compound & space group & functional & remark & highest phonon wavenumber at q = 0 (without LO–TO splitting) [cm^-1] \\
\hline
Rb2LaSbTe3S & Pm, #6 & PET-OMat-S+D3(BJ) (machine-learned potential) & without LO-TO splitting & 218 \\